Computed values

crystal, space group, functional, remark, net spin moment [μ_B/atom]
trigonal ThAlSbO6, "P-31c, trigonal", HSE, -, 0.00
triclinic In3Ca8, "P-1, triclinic", r²SCAN+rVV10, the magnetic order is undecided, 0.06
tetragonal Sc2O, "I4_1/amd, tetragonal", r²SCAN, -, 0.00
orthorhombic CdYCsSe3, "Cmcm, orthorhombic", HSE, -, 0.00
Ti6ON, P-31c, r²SCAN, -, 0.00
orthorhombic PdGe2, "Pnnm, orthorhombic", r²SCAN, -, 0.00
orthorhombic MoTaO4, "Cmmm, orthorhombic", r²SCAN+U, -, 0.00
rhombohedral In2Sc2N, "R-3m, rhombohedral", r²SCAN, -, 0.00